Simulation summary

- F-passivated 2×1 Si(100) surface with each dimer atom capped by a single F, one impact of a neutral 15 eV Ar atom, incident along the normal, aimed at a point 0.1 Å from the highest atom, which is F, on a line that passes 0.11 Å from F 1.5 Å above the top and 0.60 Å from Si at the top, slab at 0 K: r²SCAN+rVV10 on r²SCAN geometries (remark: not checked against measurements; one trajectory, not a mean) lasting energy change (of the relaxed slab and whatever left it, at rest, over the untouched slab and the free projectile) 3.71 eV
- fluorinated monoclinic HfO2(-111), with 18.3 F per nm², one impact of a neutral 50 eV Ar atom, incident along the normal, on a line that passes 1.14 Å from F 1.0 Å above the top and 1.30 Å from Hf 0.5 Å below the top, slab at 0 K: PBEsol on r²SCAN geometries (remark: not checked against measurements; one trajectory, not a mean) lasting energy change (of the relaxed slab holding the Ar and whatever left it, at rest, over the untouched slab and the free projectile) 7.06 eV